DFT results

| Compound | System | Functional | Remark | Result |
|---|---|---|---|---|
| OH-terminated α-cristobalite SiO2(101) (4.9 single silanols/nm²) | etch step (*O)SiF3 + HCl(g) → *OH + SiClF3(g) (HCl breaking the last Si-O back bond; once the site has reacted with 2 HF), 1.63 nm^2 surface supercell | r²SCAN+rVV10 | - | ΔZPE of activation from the adsorbed state -0.03 eV; ΔZPE of the transition state relative to the separated reactants 0.03 eV; ΔZPE_ads (before reaction) 0.06 eV; difference in zero-point vibrational energy between the separated products and the separated reactants 0.12 eV |
| H-terminated Si(100)-(2×1), one H per dimer atom | etch step (*Ge)2(*SiH)SiF + HF(g) → (*Ge)(*SiH)SiF2 + *GeH (HF breaking the Si-Ge back bond; Ge in place of two of the site's Si neighbours), 1.18 nm^2 surface supercell | r²SCAN+rVV10 | - | ΔZPE of activation from the adsorbed state -0.11 eV; ΔZPE of the transition state relative to the separated reactants -0.04 eV; ΔZPE_ads (before reaction) 0.07 eV; difference in zero-point vibrational energy between the product and the separated reactants 0.01 eV |
| hydroxylated α-Al2O3(0001), with 15.3 bridging OH per nm² | reaction O-H* + SiH4 → O-SiH3* + H2 (first ligand exchange), 1.37 nm² cell | r²SCAN+rVV10 | - | zero-point vibrational energy (ZPVE) correction to the barrier height, measured from the adsorbed state -0.11 eV; ZPE(TS) − ZPE(separated reactants) -0.06 eV; zero-point vibrational energy (ZPVE) correction to the adsorption energy of the reactant before it reacts 0.05 eV; zero-point vibrational contribution to the energy of reaction, from isolated reactants to isolated products -0.18 eV |
| H-terminated Si0.5Ge0.5(100)-(2×1) with one H per dimer atom | etch step (*Ge)(*GeH)(*Si)Si(OH) + H2O(g) + H2O(g) → (*GeH)(*Si)Si(OH)2 + *GeH + H2O(g) (H2O breaking the Si-Ge back bond, with a second H2O as the proton's relay), central Si, starting bonds to O/Si/Ge/Ge = 1.66/2.36/2.40/2.47 Å, dissociation of the 2.40 Å bond, 1.22 nm² per cell | r²SCAN+rVV10 | one random arrangement of the alloy | ZPE correction to Ea (adsorbed state → TS) -0.12 eV; ΔZPE (separated reactants → TS) 0.07 eV; zero-point energy correction to the co-adsorption energy of the two reactant molecules 0.19 eV; vibrational zero-point energy of the separated products relative to that of the separated reactants 0.02 eV |
| H-terminated Si(001)-(2×1) apart from the reaction site, with one subsurface Sb atom directly below the reaction site | reaction SiHCl3(g) → SiHCl2* + Cl* (dissociative adsorption) at the two atoms of one dimer (bare Si and bare Si), periodic surface cell, 2.36 nm² | r²SCAN+rVV10 | - | zero-point vibrational energy (ZPVE) correction to the barrier height, measured from the adsorbed state 0.00 eV; ZPE(TS) − ZPE(separated reactants) 0.01 eV; zero-point vibrational energy (ZPVE) correction to the adsorption energy of the reactant before it reacts 0.01 eV; zero-point vibrational contribution to the energy of reaction, with the separated reactants as the zero of energy and the product as the final state 0.02 eV |
| GaN(0001)-(2×2):H with N adatoms | reaction H(g) + H* → H2(g) (abstraction by a radical) at a surface N adatom, periodic surface cell, 1.05 nm² | r²SCAN+rVV10 | - | zero-point vibrational energy (ZPVE) correction to the barrier height, measured from the adsorbed state -0.03 eV; ZPE(TS) − ZPE(separated reactants) -0.03 eV; zero-point vibrational energy (ZPVE) correction to the adsorption energy of the reactant before it reacts 0.00 eV; zero-point vibrational contribution to the energy of reaction, from isolated reactants to isolated products -0.04 eV |
| otherwise clean GaAs(001)-c(4×4)α | reaction C2H5* → H* + C2H4(g) (β-hydride elimination; the group's β H atom goes to a surface Ga atom that is two bonds from its site) at the two atoms of one dimer (Ga-C2H5 and bare As), the dimer is the middle one of its block, 1.28 nm² cell | r²SCAN+rVV10 | - | ZPVE correction to the activation barrier -0.16 eV; zero-point energy correction to the reaction energy to the separated products -0.19 eV |
| otherwise clean 2×1-reconstructed Ge(001) under an in-plane strain of +1.5% | reaction Cl* + H* → HCl(g) (recombinative desorption) at the two atoms of one dimer (Ge-Cl and Ge-H), periodic surface cell, 2.64 nm² | r²SCAN+rVV10 | - | ZPVE correction to the activation barrier -0.05 eV; zero-point energy correction to the reaction energy to the separated products -0.06 eV |